DFT results

Task: estimate the GGA-PBE result for MoReC2Te2 in P2/m, monoclinic (remark: doubtful: it includes the strain energy of another functional's geometry).
Answer: E_form 0.81 eV per atom

Task: estimate the DFT-LDA result for WSTe in R3m, rhombohedral (remark: doubtful: it includes the strain energy of another functional's geometry).
Answer: E_form -0.49 eV per atom

Task: estimate the GGA-PBE result for Ba3Hf2Te7 in I4/mmm (remark: doubtful: it includes the strain energy of another functional's geometry).
Answer: E_form -1.17 eV per atom

Q: What does DFT-LDA give for Sc4PtZn in C2/m, monoclinic?
A: The E_form is -0.52 eV per atom.

Q: What does PBE+D3(BJ) give for BiSbTe3 in P2/m, monoclinic?
A: The E_form is -0.17 eV per atom.

Task: estimate the GGA-PBEsol result for TaSbS8 in P422 (remark: doubtful: it includes the strain energy of another functional's geometry).
Answer: E_form -0.32 eV per atom

Q: What does GGA-PBE give for MnPbS2 in C2/m, monoclinic?
A: The E_form is -0.49 eV per atom.

Task: estimate the GGA-PBE result for Ta2Ga in P63/mmc.
Answer: E_form -0.10 eV per atom

Q: What does GGA-PBE give for TaNbS8 in P422, tetragonal?
A: The E_form is -0.56 eV per atom.

Q: What does GGA-PBEsol give for NbZrC2 in P4/nmm, tetragonal?
A: The E_form is -0.78 eV per atom.

Q: What does rVV10 give for RuMnO4 in Cmmm, orthorhombic (remark: doubtful: it includes the strain energy of another functional's geometry)?
A: The E_form is -1.56 eV per atom.

Task: estimate the GGA-PBE result for WMo3S8 in Imm2, orthorhombic (remark: doubtful: it includes the strain energy of another functional's geometry).
Answer: E_form -0.92 eV per atom